Computed values

CoFe(1 0 0) (space group Cmmm, #65), 8.3 Å film by WC => work function 3.56 eV
RuO2(1 1 0) (space group Pa-3, #205), 3.4 Å film by DFT (PBEsol) => work function 5.22 eV; vs experiment: RuO2 (P42/mnm): work function 5 eV (approximate, electrode)
In, (0001) film, about 14 Å thick, with Cu for the outermost In by DFT-LDA => work function 4.43 eV
Hf2Au, (001) film, about 12 Å thick, with Zr for the outermost Hf by DFT (PBEsol) => work function 4.07 eV
WSi2, (110) film, about 11 Å thick by DFT (PBEsol) => work function 4.39 eV
CuSnO2 (space group P4mm, #99), sheet, 2 layers by PBE+D3(BJ) (remark: doubtful) => work function 4.97 eV
TaMoSe4, sheet by DFT (PBEsol) => work function 5.47 eV
L10 PdZn (space group P4/mmm), (101) surface, 4.4 Å film by DFT (r2SCAN) => work function 4.57 eV
BeVMn(0 1 0) (space group Ama2, #40), 3.9 Å film by DFT (PBEsol) => work function 4.16 eV
NiCu(11-20) (space group P-6m2, #187), 8.6 Å film by optB88-vdW (remark: doubtful) => work function 4.41 eV
ordered Zr0.6Ti0.4N(1 0 0) (space group C2/m, #12), 3.5 Å film by DFT (PBE) => work function 3.27 eV
ordered Ni2Ge0.5Si0.5(0 1 0) (space group Pmn21, #31), 5.0 Å film by DFT (PBEsol) => work function 4.75 eV
Nb2WMo2(1 1 0) (space group C2/m, #12), 8.5 Å film by DFT (PBEsol) => work function 4.25 eV
TiSi (space group Cmmm), (010) surface, 16.4 Å film by DFT (PBEsol) => work function 3.66 eV
dhcp Al (space group P63/mmc), (10-11) surface, 7.8 Å film by DFT (PBEsol) => work function 3.90 eV; vs experiment: Al (Fm-3m): work function 4.1 eV (typical value)
NbTiO4 (space group Cmmm), (100) surface, 6.7 Å film by DFT (PBEsol) => work function 4.67 eV